DFT results

Formula	Symmetry	Case	Method	Remark	Result
beta-Ga2O3	No. 12	defect pair of lithium at the gallium position and sulfur at the oxygen position, lowest-energy configuration for each charge state	HSE	not checked against measurements	formation energy relative to the unstrained crystal at -1.5% hydrostatic volume strain, charge -2, Fermi energy at the valence band edge 179 meV; formation energy relative to the unstrained crystal at +1.5% hydrostatic volume strain, charge -2, Fermi energy at the valence band edge -182 meV; change in defect formation energy at -2% biaxial strain in the (001) plane for charge state -2, with the Fermi level at the VBM 201 meV; change in defect formation energy at +2% biaxial strain in the (001) plane for charge state -2, with the Fermi level at the VBM -471 meV; ΔE_f (q = -2, E_F = E_VBM) at -1% strain under uniaxial stress along [100] 1 meV; ΔE_f (q = -2, E_F = E_VBM) at +1% strain under uniaxial stress along [100] -8 meV
uncovered (10-10) surface of hexagonal wurtzite-type ZnO	-	ordered monolayer of the carboxylic acid C11H5F17O2 (R-COOH → RCOO* + H*, R = 1H,1H,2H,2H-perfluorodecyl, H* on a surface anion), molecular coverage 2.98 nm⁻², 1 per periodic cell	optB88-vdW on rev-vdW-DF2 geometries	this kind of calculation missed its lab check; such changes were mostly too negative	Φ_coated − Φ_uncoated (step in E_vac at zero band bending) 0.43 eV
amorphous multicomponent oxide with In, Ga and Zn cations in a mole ratio of 2:1:1	-	H on metal at an O vacancy holding two H (charge 0)	HSE06 on r2SCAN geometries	such values missed their lab check, which had only other elements; a learned potential made the glass; some sites include a lasting rearrangement of the glass	site-averaged ²H NMR quadrupolar coupling magnitude C_Q (16 sites) 0.060 MHz; lower end of the range of ²H C_Q magnitudes at 16 sites 0.027 MHz; ²H quadrupole coupling e²qQ/h (C_Q), largest magnitude among 16 sites 0.092 MHz; SD (1σ) of abs(C_Q) for ²H over 16 sites 0.021 MHz; mean magnitude of the nuclear quadrupole coupling constant C_Q of ²H over the 4 sites bonded to 2 In 0.062 MHz; mean magnitude of the nuclear quadrupole coupling constant C_Q of ²H over the 3 sites bonded to 2 In and 1 Zn 0.044 MHz
hydroxylated α-Al2O3(0001) with a bridging OH density of 15.3 nm⁻²	-	band of the bend of OH bonded to two Al (the 3rd highest in wavenumber of 3 such; 2 modes per cell) at the reacting site before the step Ru(dmbd)(CO)3 → Ru(dmbd)(CO)2* + CO (dmbd = 2,3-dimethylbutadiene), in-plane cell area of 1.4 nm²	GGA-PBEsol	not checked against measurements; less sure, as it couples to atoms that were held	surface-normal component of the infrared intensity per cell 10 km/mol
additional F atom in a-W2C	-	single supercell, highest TS on the easiest percolation path, d(W) = 1.98, 2.07, 2.11 Å, w/o ZPE	PBEsol on rescaled r2SCAN geometries	not checked against measurements; the glass itself settled at a site, which makes this unsure; a most stable site has a host atom moved to another place, and a lower one may have been missed; the search's rougher settings may have chosen the wrong site or path; the chain of hops may not join up in DFT; for H in metallic glasses such barriers are mostly above the measured ones; a learned potential made the glass	activation energy for diffusion 3.19 eV
the reaction Si2H6* → SiH3SiH2* + H* on Rh(111) precovered with 11.9 F per nm²	-	1.01 nm² cell	rev-vdW-DF2	this method missed its lab check on clean surfaces' barriers; an adsorbed state may be short-lived; it may split as it lands; the saddle has no imaginary mode on a rigid slab; a reactant or product has no intact minimum	forward barrier E_a,fwd, referenced to the adsorbed reactant 0.13 eV
orthorhombic Ni2Si	No. 62	niobium at the silicon position, chemical-potential range limited by precipitation of the pure elements or by vacancies forming spontaneously, without other compounds as competing phases	PBEsol on r2SCAN geometries	not checked against measurements	defect formation energy of dissolved Nb, Ni-rich chemical potentials, bulk Nb reference 0.14 eV; defect formation energy of dissolved Nb, Si-rich chemical potentials, bulk Nb reference 2.01 eV
N(CH3)3/RuAl(110) with mixed Al/Ru termination	-	-	detailed balance with unit sticking on rev-vdW-DF2	this method missed its lab check on binding energies	log10 k_des (s⁻¹) at 200 °C 6.0; log10 k_des (s⁻¹) at 300 °C 7.9; log10 k_des (s⁻¹) at 400 °C 9.1
hexagonal Ta2AlC	No. 194	fluorine trapped by the aluminum vacancy, F coordination: 2 Al + 2 Ta	r2SCAN+rVV10 on rescaled r2SCAN geometries	not checked against measurements	E_b of interstitial F to the vacancy (no ZPE, E_b > 0 for attraction) 1.16 eV; F–vacancy binding energy (relative to interstitial F, positive for attraction, with r2SCAN ZPE correction) 1.15 eV
a single Zn adatom on bare NiSi(010), in the setting Pnma, whose b is the shortest axis	-	including any reaction with the surface	r2SCAN+rVV10	this method missed its lab check; it reacts with the surface, and a lower structure may well be missing; the thin slab distorts; the surface is metastable, as it has a lower form	adsorption energy relative to the isolated gas-phase atom (positive = exothermic) 2.07 eV
amorphous gallium zinc oxide with an atomic Ga:Zn ratio of 1:2	-	Zn atom (bonded to 4 O; 3.36 Å from the defect) at an O vacancy (charge +2; the missing O was bonded to 2 Ga and 2 Zn; nearest metals Zn at 2.1 Å, Ga at 2.2 Å, Ga at 2.5 Å, Zn at 2.6 Å and Zn at 3.1 Å)	r²SCAN	not checked against measurements; a learned potential made the glass; includes a lasting rearrangement of the glass; without the cell's charged background, about 0.2 eV higher per unit of positive charge; with the core hole its sign may differ	Zn 1s binding energy shift without final-state effects, relative to the Zn average in the defect-free film 0.04 eV; initial-state Zn 1s core-level binding energy shift relative to the same atom in the defect-free structure 0.03 eV
Ru(10-10) with 9.8×10¹⁴ cm⁻² F adsorbed on the terrace	-	etch step *RuO2 + *F → RuO2F(g) (the Ru is an adatom, and takes F from the terrace), surface area of 0.92 nm² per cell	RPBE//r2SCAN+rVV10	not checked against measurements; its electronic state is in doubt; r2SCAN+rVV10's magnetism here may be an artefact; the open-shell product is less sure	E_rxn to the isolated products 1.97 eV; desorption energy of the volatile product 1.98 eV; E_des of the product from its lowest-energy adsorbed state found 2.66 eV
the gas-phase dissociation Hf(vinyl)(NMe2)3 → Hf(NMe2)3 + C2H3	-	-	B2GP-PLYP-D3(BJ)//ωB97X-D3(BJ)	not checked against measurements	bond dissociation energy D_0 3.95 eV
slab of Ge(110) whose top-layer atoms are each capped with one H	-	etch step (*Ge)(*GeH)2GeBr + HBr(g) → (*GeH)2GeBr2 + *GeH (HBr breaking the Ge-Ge back bond), simulation cell of 1.36 nm²	transition-state theory on r2SCAN+rVV10	this method missed its lab check on barriers	common logarithm of the rate in s⁻¹ per empty site for crossing the barrier from the gas at 1 Torr and 25 °C -25.8; common logarithm of the rate in s⁻¹ per empty site for crossing the barrier from the gas at 1 Torr and 250 °C -13.2; common logarithm of the rate in s⁻¹ per empty site for crossing the barrier from the gas at 1 Torr and 600 °C -6.3; base-10 logarithm of the first-order rate constant in s⁻¹ for reaction of the adsorbed reactant at 25 °C -19.4; base-10 logarithm of the first-order rate constant in s⁻¹ for reaction of the adsorbed reactant at 250 °C -5.5
cubic TiN	No. 225	iridium at the nitrogen position, chemical-potential range limited by precipitation of the pure elements or by vacancies forming spontaneously, without other compounds as competing phases	r²SCAN	not checked against measurements	defect formation energy of dissolved Ir, Ti-rich chemical potentials, bulk Ir reference 4.83 eV; defect formation energy of dissolved Ir, N-rich chemical potentials, bulk Ir reference 7.04 eV
amorphous Ga-Zn oxide (Ga:Zn = 1:5)	-	O atom (bonded to 4 Zn; 1.81 Å from the defect) at an O vacancy (charge +2; the missing O was bonded to 4 Zn; nearest metals Zn at 1.6 Å, Zn at 1.9 Å, Zn at 2.2 Å, Zn at 2.5 Å and Zn at 3.1 Å)	r²SCAN	such values missed their lab check; a learned potential made the glass; includes a lasting rearrangement of the glass	electric quadrupole coupling constant C_Q of the O-17 nucleus 2.62 MHz; EFG tensor asymmetry 0.55